r2SCAN predicts that SnPd₂Ba (Pnma) has a bulk modulus B of 69 GPa.

r2SCAN gives WNbC (P4/nmm) a bulk modulus B of 288 GPa.